First-principles data

Calculations on solute Zn atoms in TiAl3 in I4/mmm (Δμi ≤ 0 and vacancy E_f ≥ 0 as the only bounds on the rich limits, no limits from other compounds) with RPBE on r2SCAN geometries (remark: the same calculation in r2SCAN missed its lab check; this route is in doubt) yield an activation energy for Al-vacancy-mediated diffusion at equilibrium under Ti-rich conditions, referenced to the most stable site of 2.57 eV and an equilibrium Ea for Al-vacancy-assisted diffusion from the ground-state site, Al-rich of 3.08 eV.
Calculations on dissolved Ti in Al3Sc in Pm-3m (rich limits set by the pure elements or spontaneous vacancies, ignoring other compounds) with PBEsol on r2SCAN geometries (remark: the same calculation in r2SCAN missed its lab check; this route is in doubt) yield an equilibrium Ea for Al-vacancy-assisted diffusion from the ground-state site, Al-rich of 4.95 eV and an activation energy for Al-vacancy-mediated diffusion at equilibrium under Sc-rich conditions, referenced to the most stable site of 2.08 eV.